{"compound": "wurtzite AlN", "system": "Ce_Al center, electrically neutral, paramagnetic with 1 unpaired e⁻", "method": "HSE", "on-site force constant of Ce along the softest direction [eV/Å²]": 21.2, "on-site force constant of Ce along the intermediate principal axis [eV/Å²]": 22.1, "Ce self-force constant along the stiffest principal axis [eV/Å²]": 22.1}